Simulation summary

BN in F-43m, #216, Fe_B center, total spin moment of 0 μB in the +1 charge state and 1 μB in the 0 charge state, with a metastable structure in the 0 charge state / r2SCAN + one-dimensional multiphonon theory with HSE06 coupling (remark: other routes probably dominate; such values missed their lab check badly, and real capture can be far faster) / direct multiphonon capture cross-section at 300 K (hole capture at charge 0) 1.5e-19 cm²